Bi substituting for S in Na2HSI in P-1 (1 in 6) was studied in GGA-PBEsol (remark: doubtful: it relaxed to a cell whose proportions differ from the given one's by over 8%), where its net magnetic moment of the simulation cell (spin only) equals 0.321 μ_B and its maximum atom-resolved spin moment equals 0.034 μ_B.
A neutral Vac<sub>Nb</sub> center in La<sub>3</sub>NbO<sub>7</sub> in Cmcm, no. 63 (44-atom simulation cell, with respect to the elemental phases) was studied in HSE (remark: doubtful: it includes the strain energy of another functional's geometry), where its formation energy E<sub>f</sub> equals 18.02 eV.
The (10-10) surface of Ni6Cu3Sn2Sb in P-3m1 (10.8 Å film) was studied in LDA, where its density of states within about 0.2 eV of the Fermi energy equals 0.637 states/eV per atom.
Within HSE, Bi<sub>3</sub>Hf<sub>4</sub>Sb<sub>5</sub> in Fmm2, no. 42 is found to have a V/N of 25.0 Å3/atom.